transition-state theory on optB88-vdW//r2SCAN+rVV10 run on clean (110) facet of Mo, reaction [CHO2]* + Mo(CO)6 → [CHO2]Mo(CO)5* + CO at a full inhibitor layer of HCOOH (bound by HCOOH → CHO2* + ½ H2; 7.2 per nm²), less one molecule per cell,, at a gas pressure of 10 Pa, in a 1.54 nm² simulation cell (remark: not checked against measurements; with estimated vibrations) finished: log10 of the net rate per site in s⁻¹, ignoring competing reactions (150 °C) = -12.3, log10 of the net rate per site in s⁻¹, ignoring competing reactions (250 °C) = -10.7, log10 of the net rate per site in s⁻¹, ignoring competing reactions (350 °C) = -9.5